DFT results

crystal & space group & case & method & remark & density of states within about 0.2 eV of the Fermi level [states/eV per atom] & mean Fermi velocity [10⁵ m/s] \\
\hline
AgNiAu$_2$ & Pmm2 & at 16 GPa & r²SCAN+rVV10 & - & 0.632 & 4.332 \\
WAg & Cmmm & - & PW91+SOC & doubtful: it relaxed to a cell whose proportions differ from the given one's by over 8% & 0.699 & 5.042 \\